Calculated properties

reactant complex of the gas-phase abstraction CuCl + CH3 → Cu + CH3Cl, 2S+1 = 2; PBE0-D3(BJ)//ωB97X-D3(BJ) (remark: not checked against measurements); 298 K enthalpy referenced to the isolated reactants: -122.6 kJ mol⁻¹
adsorbed CHC on the (0001) surface of ruthenium, slab cell with a surface area of 1.02 nm²; RPBE//rev-vdW-DF2 (remark: lies above a mixture of thinner and denser layers in rev-vdW-DF2); adlayer formation energy per adsorbate at 8.8/nm², with gaseous CH₄ and H₂ as reference states: 3.80 eV
3R-molybdenum(IV) sulfide, Ruᵢ; DD-RSH-CAM (remark: a lower state may be missing; this method missed its lab check); most positive thermodynamically stable charge state: 2 e
CO adsorbed on Rh(111) precovered with 6.0 CO per nm², 1.01 nm² cell; rev-vdW-DF2; adsorbate net charge from Bader charge analysis: -0.05 e; Δφ on adsorption: 0.00 eV; highest harmonic vibrational frequency of the adsorbate: 2025 cm-1
BAs (space group F-43m), in tension along [110], other stresses relaxed; HSE06 on r2SCAN geometries (remark: on a coarse k-mesh that may miss the band edges); energy gap E_g at the strain of maximum r2SCAN stress: 0.00 eV
CH₃CH(CH₂)CH₃ on Al/Rh-terminated RhAl(110); RPBE//rev-vdW-DF2 (remark: the same calculation in rev-vdW-DF2 missed its lab check); ΔE_f [CH₄(g)/H₂(g) reference]: 3.58 eV
O-vacancy defect in an a-In-Zn-O film composition of In:Zn = 1:3 (atomic), averaged over 11 sites whose O site has 1 In and 3 Zn neighbours; HSE06 (remark: a learned potential made the glass; not checked against measurements; the RPA puts such levels lower in energy; leaves out sites that trap nothing; some of its traps are shallow in r2SCAN, and may ionise in a larger cell); trap depth E_c − E_t (+2/0): -0.45 eV; energy separation E_C − E_T for the +2/0 transition, each charge state having made any downhill hop: -0.54 eV
am-Ga₂O₃, O atom (bonded to 3 Ga; 3.90 Å from the defect) at an O vacancy holding one H (charge +1; as H on metal; the missing O was bonded to 3 Ga; nearest metals Ga at 1.8 Å, Ga at 2.0 Å, Ga at 2.3 Å, Ga at 3.1 Å and Ga at 3.2 Å); r²SCAN (remark: such values missed their lab check; a learned potential made the glass); ¹⁷O C_Q: 4.51 MHz; asymmetry parameter of the nuclear quadrupole interaction: 0.36
atomic B adsorbate on the Al₃Ti(110) surface with Al termination; rev-vdW-DF2 (remark: the surface itself rearranges); shortest B–Al bond length between adsorbate and surface: 2.05 Å; shortest B–Ti bond length between adsorbate and surface: 2.09 Å
water-solvated [Ta(C₄H₅NO₄)(OH)₃] complex, octahedral, singlet, ligand bound by 1 amine N and 2 carboxyl O; ligand, in any protonation state: L-aspartate; B3LYP-D4/C-PCM with 12 explicit outer waters; avg. d(Ta–O_carboxyl): 2.087 Å; d_av(Ta–N_amine): 2.287 Å; Ta–O(H) bond length (avg.): 1.911 Å; H-bond count with outer waters (solute as donor): 5; number of hydrogen bonds donated to the solute by outer-shell water molecules: 5
clean Mo(110) vs. amorphous SiO₂ with 4.1 OH/nm², initial uptake of tetrakis(dimethylamido)molybdenum after the inhibitor acetylacetone (enol) (100 Pa; a full layer wherever it stays), at 10 Pa precursor; transition-state theory on r2SCAN+rVV10 (no better than guessing on published processes) (remark: this method missed its lab check on sticking probabilities; first steps on ideal surfaces, not a film's selectivity; one patch of a glass that a learned potential made; the slab has a lower form; this approach missed its lab check on selectivity; uptake on Mo(110) may be too high; uptake on SiO2 may be too high); log10 of the relative uptake rate on Mo(110) versus SiO₂ at 150 °C: -27.4; log10 of the relative uptake rate on Mo(110) versus SiO₂ at 250 °C: -24.0; log10 of the relative uptake rate on Mo(110) versus SiO₂ at 350 °C: -21.6
a-SiO₂ slab with 4.1 surface OH per nm², inhibitor layer of tris(dimethylamino)(methyl)silane (bound by SiMe(NMe2)3 + H* → SiC5H15N2* + C2H7N), in-plane cell area 1.45 nm²; optB88-vdW//r2SCAN+rVV10 (remark: r2SCAN+rVV10 missed its lab check on layers' densities and losses; one patch of a glass that a learned potential made; the slab has a lower form); coverage-dependent reaction energy per added molecule (0 to 0.7 molecules per nm²): -1.59 eV; coverage-dependent reaction energy per added molecule (0.7 to 1.4 molecules per nm²): -1.42 eV; coverage-dependent reaction energy per added molecule (1.4 to 2.1 molecules per nm²): -0.79 eV
[Al(C₁₀H₁₂N₂O₈)(OH)]²⁻ anion in water, octahedral, singlet, ligand bound by 2 amine N and 3 carboxyl O; ligand, in any protonation state: ethylenediaminetetraacetate; ωB97M-V/SMD//B3LYP-D4 with no outer waters; ε_HOMO: -9.279 eV; E(LUMO) (may correspond to a diffuse state): 0.829 eV; solvation free energy (continuum model): -760.4 kJ mol⁻¹; dipole moment about the center of mass: 15.12 D
low-density a-InGaZnO₄ model with ρ = 5.53 g·cm⁻³, O atom (bonded to 1 In, 1 Ga and 1 Zn; 2.68 Å from the defect) at an O vacancy holding one H (charge -1; as H on metal; the missing O was bonded to 1 In, 1 Ga and 2 Zn; nearest metals Ga at 1.9 Å, Zn at 2.0 Å, In at 2.2 Å, Zn at 2.7 Å and Ga at 3.5 Å); LAK on r2SCAN geometries (remark: such values missed their lab check; a learned potential made the glass; it may ionize in a larger cell; metals trap two of the electrons, and in HSE06 such forms are almost never as stable as charge +1); ¹⁷O C_Q: 5.28 MHz
NbF₅(g) + 13/2 SiH₃Cl(g) → NbSi₂(s) + 5/4 SiF₄(g) + 13/4 SiH₂Cl₂(g) + 13/2 H₂(g); ωB97M(2) with measured sublimation enthalpies and rev-vdW-DF2's formation energy of the solid (remark: the same calculation in ωB97M-V missed its lab check); enthalpy of reaction at 298 K: -4.93 eV
anatase TiO2 with 2 Y for Ti and 1 W for Ti in 8 formula units, lowest arrangement found, stress-free, space group P1, the ideal anatase cell's axes a ≤ b; r2SCAN+rVV10 (remark: not checked against measurements; the anatase cell is partly reconstructed; from finite fields, so perhaps 2-3% low); clamped-ion permittivity ε_∞,a: 4.95; ion-clamped dielectric constant along b: 5.13; optical permittivity ε_∞ along c: 4.60
diamond cubic Si (space group Fd-3m), interstitial Li, charge +1, no free-carrier scattering, 1e20 defects/cm³; PBEsol (partly with r2SCAN force constants) + T-matrix and Boltzmann transport (remark: the same calculation in r2SCAN missed its lab check on dopants that give free carriers); phonon thermal conductivity at room temperature including only the defect's force-constant perturbation and not its mass: 113 W/(m·K)
dissociative ionization of gaseous CdCl₂ into CdCl + Cl⁺ + 2 e⁻ by electron impact; PBE0-D3(BJ)//ωB97X-D3(BJ) (remark: not checked against measurements); E_th (thermochemical, 0 K): 16.81 eV
gas-phase electron-impact dissociative ionization e + CHF₂CF₂ → CHF₂⁺ + CF₂ + 2e, parent molecule: 1,1,2,2-tetrafluoroethyl radical; B2GP-PLYP-D3(BJ)//ωB97X-D3(BJ) (remark: not checked against measurements); E_th (thermochemical, 0 K): 11.05 eV
Cl* on Ir(111) with 9.7 pre-adsorbed O* per nm², slab cell with a surface area of 1.03 nm²; optB88-vdW//rev-vdW-DF2 (remark: the same calculation in rev-vdW-DF2 missed its lab check on clean surfaces; the layer rearranges into a higher form than its reference, and a lower one may exist; the search may have missed a lower arrangement of the layer); adsorption energy E_ads (negative = bound): -2.38 eV; change in adsorption energy relative to the clean surface (positive = weaker binding): 0.74 eV
the reaction RuCl2* → RuCl* + Cl* on Al-terminated RuAl(100); rev-vdW-DF2 (remark: this method missed its lab check); energy barrier for the surface reaction from the adsorbed initial state: 0.31 eV
wurtzite-type GaN with calcium substituted on 25% and hafnium on 25% of the cation sites, σ = 0, single SQS configuration, Ga₂₄Ca₁₂Hf₁₂N₄₈; r2SCAN+rVV10; mean BEC of Ga perpendicular to c: 2.77 e; average cc component of the Born effective charge tensor of Ga: 2.84 e; mean BEC of Ca perpendicular to c: 2.19 e; average cc component of the Born effective charge tensor of Ca: 2.29 e; mean BEC of Hf perpendicular to c: 3.45 e; average cc component of the Born effective charge tensor of Hf: 3.76 e
SiHCl₃(a) → SiHCl₂(a) + Cl(a) on the Mo(111) facet; optB88-vdW//rev-vdW-DF2 (remark: the same calculation in rev-vdW-DF2 missed its lab check; it probably has a faster way to split; the saddle is mainly another motion than the bond's breaking); energy barrier for the surface reaction from the adsorbed initial state: 0.18 eV; apparent activation energy relative to the gas-phase reactant: -0.59 eV
o-HfO₂ (Pbcn), epitaxially strained to the (001) plane of the polar phase at -3% biaxial strain, in its own lowest-energy orientation; PBEsol (remark: not checked against measurements); calculated E_gap: 4.81 eV
Al (aluminum) (space group #225), [100] tensile deformation with full transverse and shear relaxation; r²SCAN; transverse strain ε_⊥ orthogonal to [010] and the load under an applied tensile strain of 1%: -0.3 %; transverse strain ε_⊥ orthogonal to [010] and the load under an applied tensile strain of 2.5%: -0.7 %; transverse strain ε_⊥ orthogonal to [010] and the load under an applied tensile strain of 5%: -1.4 %; transverse strain ε_⊥ orthogonal to [010] and the load under an applied tensile strain of 7.5%: -1.9 %; transverse strain ε_⊥ orthogonal to [010] and the load under an applied tensile strain of 10%: -2.3 %; transverse strain ε_⊥ orthogonal to [010] and the load under an applied tensile strain of 12.5%: -2.7 %
hydrogen-free a-SiOC containing 9 at.% carbon (Si₄₂C₁₀O₆₄ cell), reaction Si-C + HF → Si-F + H-C of one molecule with one Si-C bond, minimum over the sampled bonds of this type; r2SCAN on r2SCAN+rVV10 geometries (remark: barely checked against measurements; the glass is a bond-switching model; probably about 0.2 eV too low, to judge by coupled cluster on molecules); TS energy (relative to the isolated molecule and bare glass): 0.88 eV
the reaction SiI3CH2CHCH2* → CH2CHCH2* + SiI3* on Si-terminated PtSi(011) (axes b < a < c); harmonic transition-state theory on r2SCAN+rVV10//rev-vdW-DF2 (remark: the same calculation in rev-vdW-DF2 missed its lab check on barriers; a pose with a barely broken bond is lower; a much lower path may exist; only an estimate, as no saddle converged); log10 of the backward rate constant in site⁻¹ s⁻¹ at 300 °C and unit coverages: -6.4
Pt (platinum) (space group #225), mode I cleavage on (111), cleaved between atomic layers spaced 2.27 Å apart; r²SCAN (remark: a lower, probably false magnetic state was set aside); bonds cut per unit area of the cleavage plane: 44.6 per nm²; longitudinal modulus along the plane normal: 340 GPa
slab model of the monoclinic ZrO₂ (010) surface (P21/c, free-standing, 6 cation layers), with 2 NH in place of 2 O per face in a 27 Å² surface unit cell; PBEsol on r2SCAN+rVV10 geometries (remark: not checked against measurements); γ_surf (mean of both faces, relative to the crystal and free NH3 and H2O at 0 K): 2.50 J/m^2; energy measured from bulk monoclinic (P21/c) and reservoirs of free NH₃ and H₂O at 0 K: 696.6 meV per cation; formation energy per NH replacing one O of the pristine slab, using NH₃ and producing H₂O (negative if favorable): 0.977 eV
Ta_Mo-V_Te defect pair in a free-standing 2H-MoTe₂ monolayer; r2SCAN+rVV10 (remark: a lower bound, as the guest's own compounds aren't counted; not checked against measurements); formation energy in charge state 0, Mo-rich conditions, with Ta in equilibrium with bcc Ta: 1.92 eV; formation energy in charge state 0, Te-rich conditions, with Ta in equilibrium with bcc Ta: 1.59 eV
the gas-phase dissociation HfMeCl2⁺ → HfCl2⁺ + CH3; ωB97M-V//ωB97X-D3(BJ) (remark: not checked against measurements); 0 K dissociation energy: 3.44 eV
the gas-phase reaction WOBr3 → WOBr2 + Br; rev-vdW-DF2//PBE0-D3(BJ) (remark: not checked against measurements; a ground state's spin is unsure); ΔH_r(T = 298 K): 323.8 kJ mol⁻¹